Task: estimate the DFT-PBEsol result for K<sub>2</sub>Ta<sub>2</sub>Se<sub>3</sub>S [No. 156].
Answer: hole effective mass (harmonic mean over directions) 0.504 mₑ, polycrystalline shear modulus in the Voigt-Reuss-Hill approximation 45.26 GPa, E<sub>Hill</sub> 111.7 GPa, C11 133.2 GPa and C12 41.91 GPa

Q: What does r2SCAN+D4 give for C<sub>8</sub>H<sub>8</sub>N<sub>2</sub>O<sub>2</sub> [No. 15] (pressure: 1.5 GPa)?
A: The hole effective mass (harmonic mean over directions) is 2.819 mₑ.

Task: estimate the DFT-r2SCAN result for BaSrSn<sub>2</sub>H<sub>12</sub> [No. 166].
Answer: hole effective mass (harmonic mean over directions) 0.977 mₑ

Q: What does DFT-r2SCAN give for InAl<sub>3</sub>BN<sub>5</sub> [No. 8] (remark: doubtful)?
A: The hole effective mass (harmonic mean over directions) is 1.009 mₑ.

Q: What does DFT-r2SCAN give for NiSeO<sub>3</sub> [No. 62] (ε<sub>biax</sub> = -3% in the (001) plane) (remark: not the ground state; doubtful)?
A: The hole effective mass (harmonic mean over directions) is 1.719 mₑ.

Task: estimate the DFT-r2SCAN result for K<sub>2</sub>HgSiTe<sub>4</sub> [No. 132] (P-42m-type order, 0% pairs of dissimilar atoms) (remark: doubtful: the gap is so narrow that the bands may be inverted).
Answer: hole effective mass (harmonic mean over directions) 0.644 mₑ

Task: estimate the DFT-PBEsol result for Pb3SnTe4 [C2/m] (remark: doubtful).
Answer: hole effective mass (harmonic mean over directions) 0.083 mₑ

Q: What does BEEF-vdW give for C<sub>2</sub>As<sub>2</sub>F<sub>12</sub>N<sub>2</sub>Te<sub>4</sub> [No. 14] (pressure: 2 GPa) (remark: doubtful)?
A: The hole effective mass (harmonic mean over directions) is 3.838 mₑ.